First-principles data

Compound & Functional & Remark & Minimum Ir-Ir bond length between adsorbate and surface [angstrom] & Shortest interfacial C–Ir bond, adsorbate C to surface Ir [angstrom] & Longest carbon-carbon bond length in the adsorbate [angstrom] & Longest Ir-C bond length in the adsorbate [angstrom] \\
\hline
Ir(CCHCHCHCH)(CH$_{2}$CHCHCH$_{2}$) (with cyclic CCHCHCHCH) adsorbed on the Ir(100) slab & rev-vdW-DF2 & an adsorbate's ring lies on the surface, and has nearly left its metal & 2.56 & 2.08 & 1.52 & 2.15 \\